First-principles data

At the GGA-PBEsol level, GaWNb (I4mm) shows a ΔE_f of -0.08 eV atom⁻¹. At the r²SCAN level, HfFeIr2Co2Al2 (P-4m2) shows a ΔE_f of -0.70 eV atom⁻¹. At the GGA-PBEsol level, CoIr2PdSi2Ge2 (Pm) (1 + 1 superlattice) shows a ΔE_f of -0.54 eV atom⁻¹. According to optPBE-vdW, PbZnSbF (P4/nmm) (remark: doubtful: it includes the strain energy of another functional's geometry) has a ΔE_f of -0.91 eV atom⁻¹. According to MACE-MPA-0 (machine-learned potential), Sc2Fe6N (P4/mmm) has a ΔE_f of -0.10 eV atom⁻¹. At the r2SCAN+D3(BJ) level, delafossite AlAgO2 (R-3m) shows a ΔE_f of -2.21 eV atom⁻¹. At the vdW-DF-cx level, Sr2LiAgIn4Sn2 (Amm2) (1 + 1 superlattice) (remark: doubtful: it includes the strain energy of another functional's geometry) shows a ΔE_f of -0.41 eV atom⁻¹. At the TM level, Cr2B (I4/mcm) (remark: doubtful: it includes the strain energy of another functional's geometry) shows a ΔE_f of -0.40 eV atom⁻¹. At the PET-OMAD-S (machine-learned potential) level, ZnTi2N MAX phase shows a ΔE_f of -1.17 eV atom⁻¹. At the PET-MAD-S 1.6 (machine-learned potential) level, CdCN2 (R-3m) shows a ΔE_f of -0.07 eV atom⁻¹. At the r²SCAN level, GaAu3Ce2La2 (Pmm2) (superlattice with 1/1 periodicity) (remark: doubtful: it includes the strain energy of another functional's geometry) shows a ΔE_f of -0.77 eV atom⁻¹. At the r²SCAN level, MnTaO2F4 (P4/mmm) (superlattice with 1/1 periodicity) shows a ΔE_f of -2.83 eV atom⁻¹. According to DFT-LDA, NiCoTa4 (Cmme) (superlattice with 1/1 periodicity) (remark: doubtful: it includes the strain energy of another functional's geometry) has a ΔE_f of -0.26 eV atom⁻¹. According to DFT-LDA, CdPb2Se3 (Immm) (remark: doubtful: it includes the strain energy of another functional's geometry) has a ΔE_f of -0.53 eV atom⁻¹. According to GGA-PBEsol, PtPdLa2Ge4 (C2/m) (superlattice with 2/2 periodicity) has a ΔE_f of -0.93 eV atom⁻¹. According to SCAN, Ti2ZrHfTe8 (P2/m) (superlattice with 1/1 periodicity) (remark: doubtful: it includes the strain energy of another functional's geometry) has a ΔE_f of -0.83 eV atom⁻¹. At the GGA-PBEsol level, InCuPtZr (P42/mmc) shows a ΔE_f of -0.56 eV atom⁻¹. According to BEEF-vdW, TiCo2Pt (P4/mmm) has a ΔE_f of -0.48 eV atom⁻¹. At the HSE level, In2Ag3Cu3 (R-3m) (superlattice with 1/1 periodicity) (remark: doubtful: it includes the strain energy of another functional's geometry) shows a ΔE_f of 0.01 eV atom⁻¹. According to HSE06+D3(BJ), NbSeSH (R3m) (superlattice with 1/1 periodicity) has a ΔE_f of -0.99 eV atom⁻¹. According to HSE, WVLa2N4 (P4/mmm) (superlattice with 1/1 periodicity) has a ΔE_f of -1.13 eV atom⁻¹. At the RPA@r2SCAN level, CrMnV (Cmmm) (superlattice with 1/1 periodicity) shows a ΔE_f of -0.12 eV atom⁻¹. At the GGA-PBEsol level, Co2Mn2SiGe (P-6m2) (superlattice with 1/1 periodicity) shows a ΔE_f of -0.35 eV atom⁻¹. At the GGA-PBEsol level, WMoB (P4/mbm) (superlattice with 1/1 periodicity) shows a ΔE_f of -0.34 eV atom⁻¹.